A Mn substitutional on Nb in NbC (#225) was studied in optB86b-vdW on r2SCAN geometries (remark: not checked against measurements), where its solution energy (against bulk Mn and bulk Nb) equals 2.45 eV. A pair made of a C substitutional on Al and a La substitutional on Al in α-Al$_2$O$_3$ (#167) (charge +2, spin 1/2, about C1 symmetry, nucleus: La with 11 O at 2.14 to 3.05 Å, part of the defect, 2.14 Å from the atom with the most spin) was studied in HSE (remark: the isotropic part lacks core polarization), where its isotropic ¹³⁹La hyperfine coupling a equals 96.2 MHz and its axial ¹³⁹La hyperfine coupling b (A∥ = a + 2b) equals 67.9 MHz. Within HSE, a Si vacancy with added 2 H near the interface of pseudomorphic Si0.75Ge0.25 on Si(001) (3.4 angstroms inside the Si$_{0.75}$Ge$_{0.25}$ from interface 1) (remark: one site in one model; one charge is only metastable; this method missed its lab check) is found to have a transition level above valence band of Si0.75Ge0.25 (-1/-2) of 1.10 eV. a neutral Os atom interacting with a neutral Hg atom in vacuum (energies in the center-of-mass system, collision at zero impact parameter, lowest state found) was studied in scalar-relativistic MP2 (remark: not checked against measurements; lacks spin-orbit coupling, which matters here), where its distance of closest approach (at 30 eV) equals 1.571 Å and its distance of closest approach (at 100 eV) equals 1.277 Å.